Ca4H6BrCl (C2/m, monoclinic), under uniaxial strain of +3% in the [010] direction by AM05 -> electron effective mass 0.69 m_e
Bi2GaS4I (C2/m, monoclinic), lattice parameters set to Bi2InS4I values by HLE17 -> electron effective mass 0.52 m_e
Ca2CdO3 (Immm) by r2SCAN -> electron effective mass 0.36 m_e
Rb2AgRhCl6 (Fm-3m, cubic) by OFR2 -> electron effective mass 0.44 m_e
C (C2/m, monoclinic), under uniaxial strain of +0.5% in the [100] direction by PBEsol -> electron effective mass 0.45 m_e [observed: unstrained C (diamond, Fd-3m): electron mass 0.386 m_e (single crystal, conductivity, time-resolved cyclotron resonance)]
BaNiO2 (Cmcm, orthorhombic), (100) plane strained biaxially by +1.6% by LDA (remark: doubtful: the gap is so narrow that the bands may be inverted) -> electron effective mass 1.34 m_e
CdHgZn2Te4 (Pm, monoclinic), (001) biaxial strain, ε∥ = +2.4%, ε⊥ = 0 by r2SCAN -> electron effective mass 0.06 m_e
C4H3F2N (Pbca, orthorhombic) by rVV10 -> electron effective mass 0.66 m_e
Ir4Sb4TeS3 (R3, rhombohedral) by LAK -> electron effective mass 0.90 m_e
Cs2ScAgF6 (Fm-3m) by r2SCAN+rVV10 -> electron effective mass 0.61 m_e
Zn2Sb2O7 (C2/m), +2.4% uniaxial strain along [001] by PBEsol -> electron effective mass 0.26 m_e
C6H10F6N2Si (P2/c), at 4 GPa by HSE06+D3 -> electron effective mass 1.69 m_e
SrAuTeF (P4/nmm) by HSE06 -> electron effective mass 0.23 m_e
C7BrF4N (Pna2_1, orthorhombic), P = 3 GPa by HSE06+D3 -> electron effective mass 2.65 m_e
CdPbMg2O4 (Pmm2, orthorhombic) by LDA -> electron effective mass 0.48 m_e
C16Cl8N2 (P-1, triclinic) by HSE06+D3(BJ) -> electron effective mass 4.44 m_e